r2SCAN+rVV10 run on α-cristobalite SiO2(101) with 4.9 single silanols per nm², etch step (*O)2(*S)SiF + H2O(g) → (*O)2SiF(OH) + *SH (H2O breaking the Si-S back bond; S in place of one of the site's O neighbours), 1.63 nm² cell finished: Si-O distance at the transition state (a bond that the reaction forms) = 1.76 Å, S-H distance at the transition state (a bond that the reaction forms) = 1.54 Å, scissile O–H bond length in the transition structure = 1.31 angstrom, scissile Si–S bond length in the transition structure = 2.43 angstrom, lower bound on the imaginary frequency of the transition state = 958 cm⁻¹
r2SCAN+rVV10 run on (2×1)-reconstructed Si0.5Ge0.5(100) surface with each dimer atom terminated by one hydrogen atom, etch step (*Ge)(*Si)Si(OH)2 + H2O(g) → (*Si)Si(OH)3 + *GeH (H2O breaking the Si-Ge back bond; once the site has reacted with 1 H2O), at the Si that starts bonded to O at 1.64, O at 1.65, Si at 2.36 and Ge at 2.40 Å, whose 2.40 Å bond breaks, 1.22 nm² cell (remark: one random arrangement of the alloy) finished: Si-O distance at the transition state (a bond that the reaction forms) = 1.82 Å, Ge-H distance at the transition state (a bond that the reaction forms) = 2.34 Å, scissile O–H bond length in the transition structure = 0.98 angstrom, scissile Si–Ge bond length in the transition structure = 3.10 angstrom
r2SCAN+rVV10 run on Si(111), with one H on each top Si atom, etch step (*Si)3SiF + H2O(g) → (*Si)2SiF(OH) + *SiH (H2O breaking the Si-Si back bond), 1.15 nm² cell finished: interatomic Si-O distance in the activated complex (bond made by the reaction) = 1.78 angstrom, interatomic Si-H distance in the activated complex (bond made by the reaction) = 1.79 angstrom, O-H separation at the saddle point (bond broken in the reaction) = 1.18 angstrom, Si–Si distance at the saddle point, bond broken by the reaction = 3.02 angstrom, lower bound on the imaginary frequency of the transition state = 972 cm⁻¹
r2SCAN+rVV10 run on bare m-HfO2(-111), reaction SiMe3(NMe2) → SiMe3* + NMe2* (dissociative adsorption), A = 1.31 nm² per surface cell finished: R(Si-O) in the transition-state geometry, new bond = 1.77 angstrom, R(N-Hf) in the transition-state geometry, new bond = 2.24 angstrom, TS bond length of the Si–N bond that is cleaved = 2.12 angstrom, lower bound on the imaginary frequency of the transition state = 53 cm⁻¹